First-principles data

At the DFT-HSE06 level, a Si atom (bonded to 4 O at 1.60 to 1.64 Å; 4.0 Å into the amorphous SiO2 from the interface) in a stack of SiO$_2$-covered 4H-SiC(1$\bar{1}$00) (remark: one small model of the interface) shows a ground-state Si partial charge from intrinsic atomic orbitals of 1.85 e.